First-principles data

AgIn6Au5Sn3 (P1), Bi dopant on an In site (site 1 of 6), 1 in 12
functional: DFT-LDA
average DOS within approximately ±0.4 eV of the Fermi level: 0.350 states/eV per atom

fluorite-type PtAl2 (Fm-3m), Cd substituting for Pt, 1 in 16
functional: MS0
average DOS within approximately ±0.4 eV of the Fermi level: 0.359 states/eV per atom

LaIr2B2N (I4/mmm)
functional: HSEsol
average DOS within approximately ±0.4 eV of the Fermi level: 0.114 states/eV per atom

Pd7SnP2 (Fmmm), Au dopant on a Pd site (12-fold site), 1 in 21
functional: WC
average DOS within approximately ±0.4 eV of the Fermi level: 0.451 states/eV per atom

manganese selenide (P4/nmm)
functional: rVV10
remark: doubtful: it relaxed to a cell whose proportions differ from the given one's by over 8%
average DOS within approximately ±0.4 eV of the Fermi level: 0.154 states/eV per atom
largest local magnetic moment (spin contribution): 3.643 Bohr magnetons

Ba2Rh (P42/mnm)
functional: vdW-DF2
average DOS within approximately ±0.4 eV of the Fermi level: 0.830 states/eV per atom

full-Heusler HfNi2Sn (Fm-3m)
functional: optB88-vdW
average DOS within approximately ±0.4 eV of the Fermi level: 0.517 states/eV per atom

LaAg5 (F-43m)
functional: WC
average DOS within approximately ±0.4 eV of the Fermi level: 0.495 states/eV per atom

LaZnAl (Imm2), neutral La vacancy (site 2 of 2), 24-atom cell
functional: r²SCAN+D3(BJ)-ATM
remark: doubtful: the average over energy may be far from the value at the Fermi level itself, and can even change the other way
average DOS within approximately ±0.4 eV of the Fermi level: 0.497 states/eV per atom

BaPt2As2 (I4/mmm), neutral Ba vacancy, 25-atom cell
functional: HSEsol
average DOS within approximately ±0.4 eV of the Fermi level: 0.319 states/eV per atom

CrRhPt14 (P4/mmm), Ni dopant on a Pt site (site 5 of 5), 1 in 28
functional: GGA-PBEsol
remark: doubtful
average DOS within approximately ±0.4 eV of the Fermi level: 1.370 states/eV per atom
spin polarization near the Fermi level: 16.80 %
net spin magnetic moment per cell: 2.26 Bohr magnetons
largest local magnetic moment (spin contribution): 2.443 Bohr magnetons

Sr2LaYO8 (Cm)
functional: GGA-PBEsol
average DOS within approximately ±0.4 eV of the Fermi level: 0.814 states/eV per atom
Hill shear modulus: 25.01 GPa
Hill-averaged Young's modulus: 67.63 GPa
highest zone-center phonon frequency of the computed cell: 1038 cm^-1
SrLaO4–SrYO4 mixing energy (C2/m endmembers as reference): 5.124 meV/atom
polycrystalline Poisson's ratio ν (Hill average): 0.352